DFT results

We ran r2SCAN+rVV10 on a Cr dopant on a Si site (Cr_Si) in Ag2ZnSiO4 [Pc] (substitution level 1/4) and found that its cell spin magnetic moment is 1.965 μ_B and its maximum atom-resolved spin moment is 1.581 μ_B.